Simulation summary

With r²SCAN, we obtain for the (0001) facet of Cr-Co compound CrCo3 (No. 194) (7.8 Å film) (remark: doubtful: it includes the strain energy of another functional's geometry) a surface energy σ of 2.81 J/m^2.

Calculations on the (10-10) facet of titanium germanide (Ti2Ge) (No. 189) (17.9 Å film) with optPBE-vdW (remark: doubtful: it includes the strain energy of another functional's geometry) yield a surface energy σ of 2.19 J/m^2.

With GGA-PBEsol, we obtain for the (110) facet of Co-Pt-Al compound Co4PtAl5 (No. 123) (5.9 Å film) a surface energy σ of 2.30 J/m^2.

Calculations on the (010) surface of La5NiTe2 (Pbam) (18.8 Å film) with GGA-PBEsol yield a surface energy σ of 0.82 J/m^2.

With r²SCAN, we obtain for the (100) facet of La-Rh-Pd-Ga compound LaRhPdGa2 (No. 129) (8.7 Å film) a surface energy σ of 1.32 J/m^2.

With OFR2, we obtain for the (001) surface of Ti5In6 (Immm) (19.8 Å film) (remark: doubtful: it includes the strain energy of another functional's geometry) a surface energy σ of 1.42 J/m^2.

With GGA-PBEsol, we obtain for the (110) facet of Sc-Rh-Co-In compound ScRhCoIn (No. 216) (8.8 Å film) a surface energy σ of 1.73 J/m^2.

With MS1, we obtain for the (100) facet of GaAl2PSb2 (No. 44) (4.2 Å film) (remark: doubtful: it includes the strain energy of another functional's geometry) a surface energy σ of 0.52 J/m^2.